First-principles data

Compound	Space group	Theory	Calculated band gap Eg [eV]
tetragonal Ga4LiAs3Te2	No. 119	DD-r²SCANH with spin-orbit coupling	1.4
tetragonal CdAcPO	No. 129	HSE06 hybrid DFT	2.0
tetragonal LaSr2O3	No. 139	r2SCAN meta-GGA	0.0
monoclinic Ta2Sn2O9	No. 10	HSE06 hybrid DFT	3.7
tetragonal Be31ZnO32	No. 115	r2SCAN meta-GGA	7.2
trigonal GaSBr	No. 156	HSE06+D3	2.6
trigonal Zr2Hf3C2	No. 156	r2SCAN meta-GGA	0.0
monoclinic Ga4SiO8	No. 12	DD-r²SCANH with spin-orbit coupling	6.2
tetragonal PtGeO4	No. 109	HSE06 hybrid DFT	2.8
cubic PbK4Ge3	No. 218	HSE06 hybrid DFT	1.4
orthorhombic ZrLu2S5	No. 62	HSE06 hybrid DFT	2.2
rhombohedral InGeAsS	No. 160	HSE06 hybrid DFT	1.4